DFT results

At the HSE06@PBE level, InGaAlSb3 [Imm2] (-0.5% uniaxial strain along [001]) shows a calculated minimum direct energy gap of 0.875 eV.